First-principles data

With a learned potential (on structures that it relaxed and DFT didn't), we obtain for Zr6N (space group P-31m) (ion: O, by: interstitial, directions: 1) a migration barrier for interstitial O along the easiest path, by a learned potential of 1.88 eV.